Simulation summary

Ir in Fm-3m, freestanding 3.08-nm-thick (100)-oriented thin film, 16 ML, T = 300 K, I ∥ [001] by PBEsol + non-self-consistent spin-orbit coupling on rescaled r2SCAN geometries (remark: not checked against measurements) → ballistic conductance per width 62.5 G₀/nm, ballistic conductance per cross-sectional area 1.58 ×10¹⁵ S/m², ratio to the bulk's ballistic conductance per area 0.810, ratio to the bulk's conductivity (at the same constant relaxation time) 0.649
CoSi2 in Fm-3m, freestanding 0.75-nm-thick (110)-oriented thin film, 4 atomic layers thick, top surface covered by an ordered hydrogen overlayer at 5 atoms nm⁻², T = 300 K, current ∥ [001] by PBEsol on rescaled r2SCAN geometries (remark: not checked against measurements) → ballistic conductance per width 4.84 G₀/nm, ballistic conductance per cross-sectional area 0.499 ×10¹⁵ S/m², ratio to the bulk's ballistic conductance per area 0.620, ratio to the bulk's conductivity (at the same constant relaxation time) 0.251, ratio to the clean film's ballistic conductance (along the same crystal direction) 0.743
MoSi2 in I4/mmm, freestanding 0.59-nm-thick (101)-oriented thin film, 6-atomic-layer slab, both surfaces Si-terminated, unrelaxed spacing of 0.99 Å to the subsurface Mo layer, T = 300 K, transport along [1-1-1] by PBEsol on rescaled r2SCAN geometries (remark: not checked against measurements) → ballistic conductance per width (Fermi level shifted by -0.2 eV) 5.02 G₀/nm, ballistic conductance per width (Fermi level shifted by -0.1 eV) 4.82 G₀/nm, ballistic conductance per width (Fermi level shifted by +0.1 eV) 4.56 G₀/nm, ballistic conductance per width (Fermi level shifted by +0.2 eV) 4.82 G₀/nm